amorphous InGaZnO_x (In/Ga/Zn molar ratio 2/3/1), O atom (bonded to 2 In, 1 Ga and 1 Zn at 2.02 to 2.37 Å), quenched sample no. 6, free of defects
functional: HSE06 on r²SCAN geometries
remark: such values missed their lab check; a learned potential made the glass
¹⁷O quadrupolar coupling constant C_Q: -0.48 MHz

amorphous InGaZnO_x (In/Ga/Zn molar ratio 3/2/1), O atom (bonded to 3 In and 1 Ga at 1.85 to 2.52 Å), quenched sample no. 5, free of defects
functional: r2SCAN
remark: such values missed their lab check; a learned potential made the glass
¹⁷O quadrupolar coupling constant C_Q: 3.05 MHz
electric field gradient asymmetry parameter: 0.49

Ga-Zn-O in the amorphous phase (Ga:Zn at. ratio 2:1), O atom (bonded to 1 Ga and 2 Zn; 3.10 Å from the defect) at an O vacancy (charge +2; the missing O was bonded to 3 Ga; nearest metals Ga at 2.0 Å, Ga at 2.5 Å, Ga at 3.1 Å, Ga at 3.5 Å and Ga at 3.5 Å)
functional: r2SCAN
remark: such values missed their lab check; a learned potential made the glass
¹⁷O quadrupolar coupling constant C_Q: -4.32 MHz
electric field gradient asymmetry parameter: 0.79

In-Ga-O in the amorphous phase (In:Ga at. ratio 1:2), O atom (bonded to 3 In and 1 Ga at 1.87 to 2.28 Å), quenched sample no. 5, free of defects
functional: r2SCAN
remark: such values missed their lab check; a learned potential made the glass
¹⁷O quadrupolar coupling constant C_Q: 2.66 MHz
electric field gradient asymmetry parameter: 0.76